Calculated properties

ScMoGa (Imma, no. 74) by r2SCAN meta-GGA -> gallium 4p occupation number per atom 2.4, centroid of the occupied Ga 4p PDOS (E<sub>F</sub> = 0) -3.01 eV
KH2PO3S (Cm) by r2SCAN meta-GGA -> oxygen 2p occupation number per atom 5.0, O 2p-band center vs. VBM (occupied states) -4.11 eV, sulfur 3p occupation number per atom 4.8, S 3p-band center vs. VBM (occupied states) -0.83 eV
ZrPd<sub>14</sub>In (P4/mmm, no. 123) by r2SCAN meta-GGA -> indium 5p occupation number per atom 2.0, centroid of the occupied In 5p PDOS (E<sub>F</sub> = 0) -3.80 eV
C<sub>12</sub>H<sub>15</sub>ClN<sub>2</sub>O<sub>5</sub> (P-1, no. 2) by r2SCAN+rVV10 -> nitrogen 2p occupation number per atom 3.9, N 2p-band center vs. VBM (occupied states) -6.07 eV, chlorine 3p occupation number per atom 5.1, Cl 3p-band center vs. VBM (occupied states) -3.26 eV